Simulation summary

CO2-I by TASK (remark: doubtful) => reciprocal of the direction-averaged inverse hole effective mass 6.121 mₑ